Simulation summary

We ran HISS on a germanium dangling bond back-bonded to three germanium atoms near the interface of GeO₂ with Ge(110) (0.7 Å into the Ge from interface 2) (remark: one site in one model; the same calculation in HSE06 failed its lab check on Si and SiC) and found that its thermodynamic transition level ε(0/-1) relative to the Ge valence band maximum is 0.41 eV.
When a germanium vacancy close to the Ge(001)/HfO₂ interface (3.2 Å into the Ge from interface 1, the upper (001) face of Ge against HfO2, at a site bonded to 4 Ge) is calculated with r2SCAN (remark: one site in one model; a metastable level in HSE06; includes a wider rearrangement of the stack; not converged with the cell's size; the same calculation in HSE06 missed its lab check), the thermodynamic transition level ε(0/-1) relative to the Ge valence band maximum is 0.00 eV.